First-principles data

MeCHO adsorbed on bare α-MoO3(010), coverage 0.77 per nm², reacted: 1 of its C on 1 O, rearranged, and in the adsorbate 1 C-H bond opened and 1 O-H bond formed | HSE06-D3//r2SCAN+rVV10 (remark: other products may be lower) | energy change on reactive adsorption of the gas-phase molecule (negative if exothermic) -1.36 eV
aqueous cleavage of the Ge-H bond of GeH(GeH3)2-H (a cluster model of germanium) by HF2⁻ with NH4⁺, with 3 extra waters treated explicitly, 1 mol L⁻¹ preassembled etchant, direct pathway involving no adduct | ωB97M-V/C-PCM//B3LYP-D4 (remark: this method missed its lab check) | Gibbs free energy of association of the separated reactants into the reactant complex at 25 °C 45.1 kJ mol⁻¹ | Gibbs energy of the transition state relative to the separated reactants (2 Ge-F bonds form, Ge-H breaks and H transfer, 25 °C) 146.0 kJ/mol | Gibbs free energy of the product complex relative to the separated reactants at 25 °C 26.3 kJ mol⁻¹
the reaction acac* + CH3OH* → Hacac* + CH3O* on Mo(111), Hacac: acetylacetone (enol), acac: acetylacetonate | optB88-vdW//rev-vdW-DF2 (remark: not checked against measurements) | reaction energy relative to isolated adsorbed species, without coadsorbate interactions -0.06 eV
gaseous LuBr2, name: lutetium dibromide | PBE0-D3(BJ)//ωB97X-D3(BJ) (remark: not checked against measurements) | vertical IE 7.07 eV | adiabatic IP 6.91 eV | vertical EA 1.55 eV | AEA 1.71 eV | negative-ion vertical detachment energy 1.81 eV
gas-phase electron–TeI2 collision process yielding the TeI⁺ fragment ion, a neutral I atom and 2 free electrons | r2SCAN-D4//ωB97X-D3(BJ) (remark: not checked against measurements) | thermodynamic threshold energy at 0 K 9.82 eV
gas-phase reaction Hf(MeCp)2Me(OMe) + NH3 → Hf(MeCp)2Me(NH2) + MeOH | transition-state theory on ωB97M-V (remark: not checked against measurements; the barrier from the reactants' complex may be much higher) | log10 of the pseudo-first-order rate coefficient (s⁻¹) at 200 °C under 100 Pa of the co-reactant -7.4 | log10 of the pseudo-first-order rate coefficient (s⁻¹) at 300 °C under 100 Pa of the co-reactant -5.9 | log10 of the pseudo-first-order rate coefficient (s⁻¹) at 400 °C under 100 Pa of the co-reactant -4.8
a Si dangling bond (backed by two Ge and one Si) near the interface of HfO2/SiO2 on Si0.75Ge0.25(001) strained to Si, 0.6 Å into the Si0.75Ge0.25 from interface 4, the lower (001) face of Si0.75Ge0.25 against SiO2, total charge 0, reaction: Si-H → bare Si + H on a nearby anion | HSE (remark: one path at one site in one model; this method missed its lab check) | forward reaction barrier 2.25 eV
a-In-Ga-O (cation ratio In:Ga = 1:1), Ga atom (bonded to 5 O; 3.61 Å from the defect) at interstitial H (charge -1; as H on metal; nearest metals Ga at 1.6 Å, Ga at 2.0 Å, Ga at 2.8 Å, In at 3.2 Å and In at 3.2 Å) | r²SCAN (remark: not checked against measurements; a learned potential made the glass; usually not the lowest form at this charge; without the cell's charged background, about 0.2 eV higher per unit of positive charge; with the core hole its sign may differ) | initial-state contribution to the Ga 1s binding energy shift from the average over Ga atoms in the defect-free film -0.21 eV | Ga 1s binding energy shift in the initial-state approximation, relative to the same atom without the defect -0.11 eV
Ge–Si bond cleavage in GeH(SiH3)F-SiH3 (a cluster model of SiGe) by OH⁻ in aqueous solution, associative attack at 1 molar etchant, with 3 more water molecules included explicitly | LC-ωPBE-D3(BJ)/SMD//B3LYP-D4 (remark: this method missed its lab check; rough, as its top isn't a saddle; a lower path may exist; ωB97M-V's barriers for Ge and SiGe are far above those from measured etch rates) | activation free energy at 25 °C (largest rise from the reactants or any earlier minimum) 171.6 kJ mol⁻¹ | base-10 logarithm of the per-bond Eyring rate in s⁻¹ at 25 °C and an etchant concentration of 1 mol L⁻¹ -17.3
breaking of the Ge-Sn bond in a cluster model of GeSn, GeH3-SnH3, on reaction with F⁻ in the aqueous phase, 3 additional explicit water molecules, 1 M etchant, direct pathway without adduct formation | LC-ωPBE-D3(BJ)/SMD//B3LYP-D4 (remark: this method missed its lab check; the change with temperature is unreliable) | base-10 logarithm of the per-bond Eyring rate in s⁻¹ at 80 °C and an etchant concentration of 1 mol L⁻¹ -11.4
polar orthorhombic (Pca21) HfO2 with Ce on 6.25% of the cation sites, stress-free, one quasi-random Hf30Ce2O64 cell, uniform polarization reversal through the tetragonal structure | DFT-LDA (remark: not checked against measurements) | barrier height for polarization switching 63.3 meV per formula unit | energy of the switched state relative to the initial state, with the dopant sites unchanged 3.1 meV per formula unit | spontaneous polarisation along c, taken as half the switched charge 54.1 μC/cm²
uncovered Pt(111) substrate, one impact of a neutral 6.8 eV Xe atom, incident angle 30° (0° = normal), undeflected path 0.83 Å from one Pt and 1.94 Å from a second, both in the topmost layer, sample at 0 K, frame with the highest force on the projectile | RPBE on r2SCAN geometries (remark: not checked against measurements; one trajectory, not a mean) | potential energy change ΔE_pot from the resting slab and far-off projectile 4.92 eV
GaN (gallium nitride), Mn replacing Ga (Mn_Ga), charge +2, spin 1, about C3v symmetry, nucleus: Ga with 4 N at 1.94 to 1.96 Å, 5.53 Å from the atom with the most spin, mean of 3 alike | HSE (remark: the isotropic part lacks core polarization) | ⁶⁹Ga isotropic hyperfine coupling 2.02 MHz | dipolar hyperfine coupling T(⁶⁹Ga) (A∥ = A_iso + 2T) 0.12 MHz
a-InGaZnO4 model prepared by cooling at 3 K/ps, O atom (bonded to 1 In, 2 Ga and 1 Zn; 2.86 Å from the defect) at an O vacancy holding one H (charge +1; as H on metal; the missing O was bonded to 3 In; nearest metals In at 2.1 Å, In at 2.1 Å, In at 2.2 Å, Zn at 2.9 Å and Ga at 3.4 Å) | r²SCAN (remark: such values missed their lab check; a learned potential made the glass; the sign means little, as η is near 1) | ¹⁷O NMR quadrupolar coupling parameter C_Q 3.10 MHz | electric-field-gradient (EFG) asymmetry η 0.94
shorted MIM structure with ruthenium-terminated RuAl(001) plates and a (001)-oriented P4mm BaTiO3 insulator, monodomain ferroelectric of 17 cation planes with BaO terminations, CsCl-type RuAl epitaxially strained to it, atomically sharp interfaces | LDA on r2SCAN+rVV10 geometries (remark: the same calculation in HSE06 missed its lab check; the electrode is strained by up to 5.9%; carriers spilled into the film in r2SCAN+rVV10, so barriers and fields reflect a pinned band edge, not the interface) | electron Schottky barrier height with polarization pointing away from the interface -0.03 eV | φ_Bn at the interface where P points from the film into the electrode -0.20 eV | p-type Schottky barrier with polarisation pointing away from the interface 1.80 eV | depth of the valence-band maximum below the electrode Fermi level (P toward the interface) 1.97 eV
C dangling bond (backed by three Si, a C adatom over a second-layer C) with added H near the interface of SiO2 on the polar faces of 4H-SiC (model 2), 0.4 Å into the amorphous SiO2 from interface 1, the Si face (0001) of 4H-SiC against SiO2 | TASK (remark: one site in one model; a metastable level in HSE06; a lower structure may be missing; the defect moves or rebonds away from this site; the same calculation in HSE06 missed its lab check) | defect level (+2/+1) above E_V of 4H-SiC 1.26 eV